DFT results

DFT (r2SCAN) run on MnFe5GeGa in #38 (remark: doubtful: it includes the strain energy of another functional's geometry) finished: ΔH_mix relative to Mn6GeGa (Amm2) and Fe6GeGa (Amm2) = 10.58 meV/atom